First-principles data

GdAl3C3 (P63/mmc), neutral C vacancy (5-fold site), 42-atom cell by DFT (PBEsol) => average displacement of first-nearest-neighbor atoms away from the defect site 0.033 Å, largest displacement of a host atom 0.150 Å